When a substitutional Cr atom (Cr_C) in C (space group Fd-3m, no. 227) (charge -1, spin 1/2, about D2d symmetry, nucleus: C with 4 C at 1.52 to 1.54 Å, 5.05 Å from the atom with the most spin, mean of 4 alike) is calculated with DFT-HSE06, the ¹³C hyperfine tensor eigenvalue with the smallest absolute value is 1.03 MHz, the principal ¹³C hyperfine coupling constant of intermediate magnitude is 1.12 MHz, the largest-magnitude principal component of the carbon-13 HFC tensor is 1.48 MHz and the core-polarization contribution to the ¹³C isotropic hyperfine coupling constant is 0.01 MHz.